Simulation summary

[r2SCAN meta-GGA] ScPd4Au (Cmmm), (100) surface, 6.0 Å film: electron work function = 4.5 eV
[r2SCAN+SOC] trigonal ordered Ba0.75Sr0.25Mg2 (P3m1), K_{Ba} (next to 3 Ba, 12 Mg and 1 Sr), 1 out of 9 (remark: doubtful: it includes the strain energy of another functional's geometry): energy of substitution = 0.7 eV